Computed values

We ran HSE12s+SOC on WZn2Ga (P4/mmm) and found that its volume is 15 Å³/atom. When 2H-WS2 (P63/mmc) (-2% biaxial strain in the (0001) plane) is calculated with r²SCAN+D3(BJ), the energy relative to the unstrained cell is 14.89 meV/atom and the mean in-plane stress, positive in tension is -6.746 GPa. When MgCd2Ir9 (Imm2) is calculated with HSE12, the volume is 15 Å³/atom. We ran r2SCAN on Co3NiSi8 (Pm-3m) (+4.5% (110) biaxial strain) and found that its volume is 13 Å³/atom. When YBiO2S (P3m1) is calculated with r2SCAN, the formation energy is -2.3 eV/atom. We ran PET-MAD-S 1.6 (machine-learned potential) on LaScPt2Ga2 (P-3m1) (remark: without LO-TO splitting) and found that its highest zone-center phonon is 215 cm-1. When CoO (R3m) is calculated with PBEsol+DMFT, the largest lasting moment of a d shell in the paramagnet is 2.806 μB and the largest instantaneous moment of a d shell is 2.841 μB. When Sc3Tl2InS6 (C2/m) is calculated with r2SCAN, the lowest optical phonon at the zone centre (negative if imaginary) is -42.09 cm⁻¹.